## Cu6ZnSn in Pmm2
DFT (r2SCAN) results
energy of formation: 0.00 eV per atom

## CoSr4N3 in C2/m, #12
DFT (r2SCAN) results
energy of formation: -0.68 eV per atom

## Cu3RuMnAs in P3m1, #156
DFT (r2SCAN) results
energy of formation: -0.02 eV per atom

## CuY3Te5 in Cmcm, #63
DFT (r2SCAN) results
energy of formation: -1.40 eV per atom

## ZrTiVO6 in Pca21
DFT (r2SCAN) results
energy of formation: -3.22 eV per atom

## Cu3Sn2O5 in P21/c
r2SCAN+rVV10 results
energy of formation: -1.23 eV per atom

## Cu2PdLa in Cmcm, #63
r2SCAN+rVV10 results
energy of formation: -0.38 eV per atom

## V2Fe2O7 in C2/c, #15
r2SCAN+U results
energy of formation: -2.10 eV per atom